When the point defect Li$_{\mathrm{Zn}}$ in MgZnO$_2$ (space group P3m1) is calculated with r2SCAN with HSE06 band edges (remark: further charges may be stable), the unpaired electrons (charge 0) is 1 and the unpaired electrons (charge -1) is 0.00.